DFT results

Q: What does HISS give for a Ga dangling bond (backed by three As) with added Cl near the interface of Al2O3 on In0.5Ga0.5As(110) (0.8 Å into the In0.5Ga0.5As from interface 2, lower (110) face of In0.5Ga0.5As against Al2O3) (remark: one site in one model; shallow levels aren't counted; a lower structure may be missing; the passivant also bonds to other atoms; includes a wider rearrangement of the stack)?
A: The charge state stable throughout the band gap of In0.5Ga0.5As is 0.00 e.